According to revPBE, TiMoN2 [P-6m2] (under biaxial strain of +2% in the (0001) plane) has a mean density of states in a window of roughly ±0.2 eV centred on E_F of 0.381 states/eV per atom and a ⟨v_F⟩ of 1.952 10⁵ m/s.
At the PW91 level, C15 LuNi2 (under uniaxial strain of +1.6% in the [001] direction, other dimensions fixed) shows a mean density of states in a window of roughly ±0.2 eV centred on E_F of 0.693 states/eV per atom.
According to AM05, Ni3Sb [P63/mmc] has a mean density of states in a window of roughly ±0.2 eV centred on E_F of 0.798 states/eV per atom.
According to r2SCAN meta-GGA, TiMo2 [I4/mmm] has a mean density of states in a window of roughly ±0.2 eV centred on E_F of 0.781 states/eV per atom.
According to DFT-LDA, RuIrCuAl [P4mm] has a mean density of states in a window of roughly ±0.2 eV centred on E_F of 0.864 states/eV per atom and a ⟨v_F⟩ of 2.746 10⁵ m/s.
According to r2SCAN meta-GGA, alpha-tungsten disilicide (under uniaxial strain of +2% in the [001] direction, other dimensions fixed) has a mean density of states in a window of roughly ±0.2 eV centred on E_F of 0.077 states/eV per atom.
At the DFT-LDA level, beta-hafnium shows a mean density of states in a window of roughly ±0.2 eV centred on E_F of 1.607 states/eV per atom and a ⟨v_F⟩ of 4.471 10⁵ m/s.
According to GGA-PBE, PdCu3InBi [P-6m2] (at 8 GPa) (remark: doubtful) has a mean density of states in a window of roughly ±0.2 eV centred on E_F of 0.314 states/eV per atom.
According to GGA-PBE, HfWTi2Si4 [Pm] (uniaxially strained by +1.6% along [100]) has a mean density of states in a window of roughly ±0.2 eV centred on E_F of 0.521 states/eV per atom.
At the GGA-PBE level, Fe2PtNi [Cmmm] shows a mean density of states in a window of roughly ±0.2 eV centred on E_F of 0.641 states/eV per atom, a ⟨v_F⟩ of 4.194 10⁵ m/s, a spin polarisation of the electronic states near the Fermi level of -47.35 %, a maximum local spin moment of 2.767 Bohr magnetons, an isotropically averaged Drude plasma energy of 5.891 eV and a ρ × λ (directional average) of 8.246 10⁻¹⁶ Ω m².
At the GGA-PBEsol level, FeSi [F-43m] shows a mean density of states in a window of roughly ±0.2 eV centred on E_F of 1.531 states/eV per atom, a ⟨v_F⟩ of 1.964 10⁵ m/s, a spin polarisation of the electronic states near the Fermi level of -70.88 %, a maximum local spin moment of 1.084 Bohr magnetons and an energy relative to the P213 phase of 1398 meV per atom.
At the GGA-PBEsol level, CoNiAl2 [P21] (under 9 GPa) shows a mean density of states in a window of roughly ±0.2 eV centred on E_F of 0.735 states/eV per atom.
According to GGA-PBEsol, RuNiPt2 [P4/mmm] has a mean density of states in a window of roughly ±0.2 eV centred on E_F of 1.541 states/eV per atom, a ⟨v_F⟩ of 2.961 10⁵ m/s, an isotropically averaged Drude plasma energy of 6.913 eV, an ab-plane unscreened plasma frequency of 6.979 eV, an unscreened plasma frequency along c of 6.777 eV and a ρ × λ (directional average) of 4.673 10⁻¹⁶ Ω m².
At the GGA-PBEsol level, Hf2VCN2 [Imm2] (under biaxial strain of -1.5% in the (010) plane) (remark: not the ground state; doubtful) shows a mean density of states in a window of roughly ±0.2 eV centred on E_F of 0.477 states/eV per atom, a strain energy per atom of 10.15 meV per atom and a ⟨σ_∥⟩ (tension positive) of -10.12 GPa.
At the PBE+SOC level, Si5C3Ge2 [I-4m2] (under biaxial strain of -0.8% in the (001) plane) shows a mean density of states in a window of roughly ±0.2 eV centred on E_F of 0.225 states/eV per atom.
According to GGA-PBE, AgMnAs [P4/nmm] (remark: doubtful) has a mean density of states in a window of roughly ±0.2 eV centred on E_F of 0.314 states/eV per atom.
At the r2SCAN+D3(BJ)-ATM level, L12 LiAl3 (+2.25% shear deformation between [001] and [110]) shows a mean density of states in a window of roughly ±0.2 eV centred on E_F of 0.291 states/eV per atom, a ⟨v_F⟩ of 12.42 10⁵ m/s, a strain energy per atom of 1.304 meV per atom and a shear stress of 1.329 GPa.
At the GGA-PBEsol level, lutetium nickel borocarbide [I4/mmm] (under biaxial strain of -1.5% in the (001) plane) shows a mean density of states in a window of roughly ±0.2 eV centred on E_F of 0.473 states/eV per atom, a strain energy per atom of 5.452 meV per atom and a ⟨σ_∥⟩ (tension positive) of -5.969 GPa.
At the WC level, PtCuAl4 [Cmmm] shows a mean density of states in a window of roughly ±0.2 eV centred on E_F of 0.329 states/eV per atom.
According to revPBE, Ir2GeSi [Pmn21] has a mean density of states in a window of roughly ±0.2 eV centred on E_F of 0.472 states/eV per atom.
According to GGA-PBE, TaSiCSn [Pmm2] has a mean density of states in a window of roughly ±0.2 eV centred on E_F of 0.580 states/eV per atom.
According to GGA-PBE, Zr4CN3 [Pm-3m] (+2.4% biaxial strain in the (001) plane) has a mean density of states in a window of roughly ±0.2 eV centred on E_F of 0.301 states/eV per atom, a strain energy per atom of 24.75 meV per atom and a ⟨σ_∥⟩ (tension positive) of 12.08 GPa.
According to GGA-PBE, CoPd5Ge2Si [Pm] has a mean density of states in a window of roughly ±0.2 eV centred on E_F of 0.529 states/eV per atom, a spin polarisation of the electronic states near the Fermi level of -56.94 % and a maximum local spin moment of 1.111 Bohr magnetons.
At the DFT-LDA level, zirconium carbosulfide MAX phase (under 5 GPa) shows a mean density of states in a window of roughly ±0.2 eV centred on E_F of 0.187 states/eV per atom.